{"formula": "hydroxylated monoclinic ZrO2(-111), with 4.5 bridging OH per nm²", "case": "reaction [C6H6N]* + MoCl5 → Cl* + [C6H6N]MoCl4 at a full inhibitor layer of aniline (bound by aniline + OH* → C6H6N* + H2O; 2.3 per nm²), less one molecule per cell,, 1.33 nm² cell", "xc": "optB88-vdW//r2SCAN+rVV10", "remark": "not checked against measurements; other bonds change too", "overall reaction energy, separated reactants to separated products [eV]": -0.37}
{"formula": "rocksalt magnesium oxide", "case": "substitutional lithium impurity at the magnesium site neighboring a missing magnesium atom, in its lowest form at each charge", "xc": "HSE06 hybrid DFT", "remark": "the supercell may bias an open shell's anisotropy; not checked against measurements", "minimum eigenvalue of the elastic dipole tensor P(q = -1), electron chemical potential at the VBM (positive for a defect that expands the host) [eV]": 1.4, "middle of the three eigenvalues of the elastic dipole P, charge state q = -1, Fermi level pinned at the VBM, P > 0 for expansion [eV]": 3.0, "largest principal value of the elastic dipole tensor in charge state -1 with the Fermi level at the VBM (positive for lattice expansion) [eV]": 3.2}
{"formula": "bare Ru(0001) surface", "case": "(cyclopentadienyl)tris(dimethylamido)hafnium adsorbed on a full inhibitor layer of CF3COOH (bound by CF3COOH → C2O2F3* + ½ H2; 6.3 per nm²), 1.57 nm² cell, gas at 10 Pa", "xc": "transition-state theory on optB88-vdW//r2SCAN+rVV10", "remark": "not checked against measurements; the adsorbed precursor is ionized, so this holds only at about one per cell; with estimated vibrations", "log10(equilibrium coverage) of the molecularly adsorbed species at 250 °C, as a fraction of sites and with reactions neglected": -5.6}
{"formula": "Ta2N (ditantalum nitride)", "sg": "P-31m", "case": "vacancy-mediated migration of gold, on Ta's site, paired with a vacancy of Ta", "xc": "r2SCAN meta-GGA", "remark": "not checked against measurements", "vacancy–solute binding energy, positive for attraction [eV]": 0.78}
{"formula": "InGaZnO4 in the amorphous state", "case": "In atom (bonded to 5 O and 1 H; to 6 O without the defect; 2.23 Å from the defect) at an O vacancy holding one H (charge +1; as H on metal; the missing O was bonded to 1 In, 1 Ga and 1 Zn; nearest metals Ga at 2.0 Å, In at 2.3 Å, Zn at 2.5 Å, Ga at 2.8 Å and Ga at 3.2 Å)", "xc": "r2SCAN meta-GGA", "remark": "not checked against measurements; a learned potential made the glass; without the cell's charged background, about 0.2 eV higher per unit of positive charge; with the core hole its sign may differ", "In 1s XPS binding energy shift (initial-state approximation) referenced to the mean of all In sites in the defect-free film [eV]": 0.24, "initial-state contribution to the In 1s binding energy shift, referenced to the same atom with no defect present [eV]": 0.46}
{"formula": "a single W adatom on diamond(111), with one H on each top C atom", "xc": "r2SCAN+rVV10", "remark": "a lower site between the capping atoms may have been missed", "d_min(adatom–H) at the lowest-energy adsorption site [Å]": 2.57, "height h at the preferred adsorption site, above the top atom of the clean surface [Å]": 2.14, "net atomic charge from Bader analysis at the most stable site [e]": 0.04, "Hirshfeld spin moment (absolute value) of the adsorbed atom at its global-minimum adsorption site [μ_B]": 5.61}
{"formula": "(0001) face of beta-Si3N4 carrying 6.0 OH and 6.0 NH groups per square nanometer", "case": "etch step (*N)2SiF2 + HCl(g) → (*N)SiClF2 + *NH (HCl breaking the Si-N back bond; once the site has reacted with 1 HF; the site also has a dative bond to *NH2), 1.50 nm² cell", "xc": "HSE06-D3(BJ)//r2SCAN+rVV10", "remark": "one edge is a state of the slab's back; the surface is metastable, as it has a lower form", "calculated HOMO–LUMO gap of the thin slab before the step, including surface states [eV]": 5.03, "vacuum-aligned HOMO level of the starting slab [eV]": -7.04, "E_LUMO − E_vac of the slab before reaction [eV]": -2.01}
{"formula": "polar Pca2₁ phase of HfO2 with 6.25 cat.% Mg and compensating vacancies on 3.12% of O sites", "case": "stress-free, one quasi-random Hf30Mg2O62 cell, uniform polarization reversal through the tetragonal structure", "xc": "r2SCAN meta-GGA", "remark": "not checked against measurements; the tetragonal structure is distorted", "polarization reversal barrier [meV per formula unit]": 47.5, "E_reversed − E_initial (dopants fixed in place) [meV per formula unit]": 2.5, "spontaneous polarization P_s (half the switched charge along c) [μC/cm2]": 45.3}
{"formula": "F diffusing outward at the Si-terminated (111) surface of TiSi2 in the C54 structure", "case": "axes a < b < c, the most weakly bound atom of an adsorbed layer of 10.3 F atoms/nm² (7 per cell), with the others left on the surface, from its most stable site 2.15 to 4.3 Å deep to that up to 2.15 Å deep", "xc": "rev-vdW-DF2 + harmonic transition-state theory", "remark": "not checked against measurements; the clean surface is partly reconstructed; the layer reconstructs the surface, and other reconstructions may be lower; metastable, as a structure with a displaced host atom lies lower; the saddle leads to a state with a displaced host atom", "base-10 logarithm of the rate constant in s⁻¹ at 200 °C": 11.3, "base-10 logarithm of the rate constant in s⁻¹ at 300 °C": 11.6, "base-10 logarithm of the rate constant in s⁻¹ at 400 °C": 11.8}
{"formula": "LaPdP", "sg": "P63/mmc", "case": "r2SCAN structure", "xc": "HSE06 hybrid DFT", "ballistic-limit conductance per cross-sectional area, current crossing the (0001) plane [×10¹⁵ S/m²]": 0.0475, "ballistic-limit conductance per cross-sectional area, current crossing the (10-10) plane [×10¹⁵ S/m²]": 0.100, "ballistic-limit conductance per cross-sectional area, current crossing the (11-20) plane [×10¹⁵ S/m²]": 0.0993, "ballistic-limit conductance per cross-sectional area, current crossing the (10-11) plane [×10¹⁵ S/m²]": 0.0938}
{"formula": "Rh6Sn5B2", "sg": "P-62m", "case": "r2SCAN structure", "xc": "r2SCAN meta-GGA", "ballistic-limit conductance per cross-sectional area, current crossing the (0001) plane [×10¹⁵ S/m²]": 0.346, "ballistic-limit conductance per cross-sectional area, current crossing the (10-10) plane [×10¹⁵ S/m²]": 0.307, "ballistic-limit conductance per cross-sectional area, current crossing the (11-20) plane [×10¹⁵ S/m²]": 0.315, "ballistic-limit conductance per cross-sectional area, current crossing the (10-11) plane [×10¹⁵ S/m²]": 0.323}
{"formula": "5-layer stack of WS2 in AbA BcB AbA BcB CaC stacking", "case": "sites lettered from the bottom, anions in capitals", "xc": "optB86b-vdW", "remark": "not checked against measurements", "valence-band maximum (VBM) vs. vacuum above the slab [eV]": -5.401, "conduction band edge E_c relative to the vacuum level on the upper side [eV]": -4.289}
{"formula": "surface reaction MoOBr2(ads) → MoOBr(ads) + Br(ads) on the Mo/N-terminated (001) plane of β-Mo2N", "xc": "rev-vdW-DF2", "remark": "this method missed its lab check", "activation barrier relative to the adsorbed reactant [eV]": 0.34}
{"formula": "Al on Mo's site in a stack of monoclinic HfO2(010) between Mo(110) electrodes with 5.6 more O per nm²", "case": "in the electrode's outer plane at interface 1, at a site bonded to 9 Mo + 2 O, 9.4×10¹³ per cm²", "xc": "DFT (PBEsol)", "remark": "one site in one model; not checked against measurements", "formation energy at the electrode's Fermi level (against fcc Al and bcc Mo) [eV]": -1.03}
{"formula": "o-hafnium oxide", "sg": "Pca21", "case": "substitutional fluorine impurity at the oxygen site neighboring a missing oxygen atom, in its lowest form at each charge", "xc": "HSE06 hybrid DFT", "remark": "not checked against measurements", "relaxation volume ΔV_rel of the -1 charge state, Fermi energy at the valence band edge [Å^3]": 1.1, "Ω_rel for q = -1 with E_F at the conduction-band minimum [Å^3]": -0.3, "strain derivative of the defect formation energy, dE_f/dε, for biaxial tension in the (001) plane, q = -1, E_F at the VBM [meV/%]": -2, "strain derivative of the defect formation energy under uniaxial tension along [100], charge state -1, Fermi level at the VBM [meV/%]": 23}
{"formula": "SnH(NH2)⁻ + H dissociation channel of isolated SnH2(NH2)⁻", "xc": "ωB97M-V//ωB97X-D3(BJ)", "remark": "not checked against measurements", "ΔE_diss(0 K) [eV]": 2.77}